First-principles data

[r²SCAN] Si(PO4)(OH) [C2/c]: Fröhlich polaron constant α of conduction electrons = 2.67, e⁻ polaron binding energy = 209 meV, polaron mass for electrons = 0.83 m₀, hole Fröhlich coupling constant = 5.49, Eb (hole polaron) = 457 meV, average LO phonon energy = 75 meV
[HSE06 + spin-orbit coupling] monoclinic OsGe₂ (osmium digermanide) [C2/m, #12], p-type conduction: maximum PF/τ at room temperature = 14 ×10¹⁰ W/(m K² s), maximum PF/τ at 600 K = 40 ×10¹⁰ W/(m K² s), maximum PF/τ at 900 K = 62 ×10¹⁰ W/(m K² s)